| crystal | space group | system | method | mean Fermi velocity v_F [×10⁵ m/s] |
|---|---|---|---|---|
| Y₄Co₃Ga₁₆ | P4/mmm | cell and coordinates from the r²SCAN meta-GGA | r2SCAN | 5.99 |
| D019 WIr₃ | - | cell and coordinates from the r²SCAN meta-GGA | r2SCAN | 5.43 |
| Pt₃Bi₂Se₂ | I2₁3 | cell and coordinates from the r²SCAN meta-GGA | r²SCAN+SOC | 5.51 |
| MgPd₅P | P4/mmm | cell and coordinates from the r²SCAN meta-GGA | r2SCAN | 6.58 |